1. Sn5Si3Ge2 (Cm): rMS-RPBEl N(E) within ~0.2 eV of E_F 0.038 states/eV per atom
2. MoAl2SbO8 (Cmmm): TASK (remark: not the ground state) electron effective mass 2.10 mₑ
3. MnFeCo₄Ga₂ (P4/mmm): DFT (LDA) volume per atom 10.8 Å³ per atom
4. RbK₅P₂ (P3m1): r2SCAN-L theoretical min. direct gap 0.493 eV
5. CaCu2Al (R-3m): DFT (LDA) Debye temperature from elastic constants 358.6 K
6. Ba₂Ni₃P₃ (Immm): MACE-MPA-0 (machine-learned potential) E_form -0.69 eV atom⁻¹
7. BaPbRuGe₂ (I4mm): DFT (PBEsol) E_form -0.31 eV atom⁻¹
8. TiCr₆Ge₆ (P6/mmm): DFT (r2SCAN) E_form 0.00 eV atom⁻¹
9. Ru₇Rh₂Ni (P3m1), -4.5% biaxial strain in the (0001) plane, other dimensions held: DFT (r2SCAN) average nearest-neighbor distance ⟨d_NN⟩ 2.553 angstrom, shortest Rh–X distance (X in the first shell) 2.527 angstrom, distance from Rh to its farthest first-shell neighbor 2.641 angstrom
10. Cd6STe5 (P3m1): DFT (PBEsol) E_form -0.39 eV atom⁻¹
11. Hf₃TiO₂ (C2/m), on the lattice of Hf3ZrO2: DFT (LDA) N(E) within ~0.4 eV of E_F 0.478 states/eV per atom
12. Bi₂SeO₆ (Cmce): DFT (r2SCAN) crystallographic density D_x 8.774 g/cm^3, average nearest-neighbor distance ⟨d_NN⟩ 2.019 angstrom, a 5.289 angstrom, lattice parameter b 16.00 angstrom, length of lattice vector c 5.303 angstrom, average nearest-neighbor distance at the 6-coordinate Se site 1.863 angstrom